Computed values

| Formula | Space group | System | Method | Bulk modulus [GPa] |
|---|---|---|---|---|
| CdHg₃S₃Se | Amm2 | - | DFT-PBE | 49 |
| B2 ScCu | - | - | PET-OMat-S (machine-learned potential) | 86 |
| Ge₃STe₂ | I4/mmm | - | PET-OMAD-S (machine-learned potential) | 54 |
| Ag₄SrP₂ | R3̄m | - | MACE-MPA-0 (machine-learned potential) | 65 |
| InGaNSb | Pmm2 | - | PBE+D3(BJ) | 68 |
| Pb₄SnSe₅ | I4/mmm | - | GFN1-xTB (tight binding) | 98 |
| Y₄PSe₃ | Pm3̄m | same cell size and shape as Y₄PS₃ | DFT-PBEsol | 135 |
| AgInPCl | P3m1 | - | PET-OMAD-S+D3(BJ) (machine-learned potential) | 54 |